Computed values

According to hybrid DFT (HSE06), the gallium-silicon pair (Ga_Si–Si_C) in 4H-silicon carbide (lowest-energy configuration for each charge state) (remark: not checked against measurements) has a formation energy relative to the unstrained crystal at -1.5% hydrostatic volume strain, defect charge 0 of 397 meV, a formation energy relative to the unstrained crystal at +1.5% hydrostatic volume strain, defect charge 0 of -388 meV, a strain-induced shift in formation energy under -2% in-plane biaxial strain on (001), charge state q = 0 of 851 meV, a strain-induced shift in formation energy under +2% in-plane biaxial strain on (001), charge state q = 0 of -856 meV, a ΔE_form (-1% strain, uniaxial stress ∥ [100], q = 0, most stable orientation) of 129 meV and a ΔE_form (+1% strain, uniaxial stress ∥ [100], q = 0, most stable orientation) of -230 meV.
At the hybrid DFT (HSE06) level, the strontium-titanium pair (Sr_Hf–Ti_Hf) in polar orthorhombic hafnia (space group Pca21) (lowest-energy configuration for each charge state) (remark: the pair may not be bound; the supercell may bias an open shell's anisotropy; not checked against measurements) shows a change in defect formation energy at -1.5% volumetric strain under hydrostatic deformation, charge state -3, Fermi level at the VBM of 323 meV, a change in defect formation energy at +1.5% volumetric strain under hydrostatic deformation, charge state -3, Fermi level at the VBM of -312 meV, a change in defect formation energy at -2% biaxial strain in the (001) plane for charge state -3, with the Fermi level at the VBM of 391 meV, a change in defect formation energy at +2% biaxial strain in the (001) plane for charge state -3, with the Fermi level at the VBM of -493 meV, a ΔE^f (q = -3, E_F = E_v, σ ∥ [100], ε = -1%) of 27 meV and a ΔE^f (q = -3, E_F = E_v, σ ∥ [100], ε = +1%) of -34 meV.
According to hybrid DFT (HSE06), the carbon-magnesium pair (C_Si–Mg_Si) in α-quartz silica (lowest-energy configuration for each charge state) (remark: depends on the cell's size; not checked against measurements) has a formation energy relative to the unstrained crystal at -1.5% hydrostatic volume strain, defect charge 0 of -7 meV, a formation energy relative to the unstrained crystal at +1.5% hydrostatic volume strain, defect charge 0 of 7 meV, a strain-induced shift in formation energy under -2% in-plane biaxial strain on (001), charge state q = 0 of 171 meV, a strain-induced shift in formation energy under +2% in-plane biaxial strain on (001), charge state q = 0 of -255 meV, a ΔE_form (-1% strain, uniaxial stress ∥ [100], q = 0, most stable orientation) of 33 meV and a ΔE_form (+1% strain, uniaxial stress ∥ [100], q = 0, most stable orientation) of -66 meV.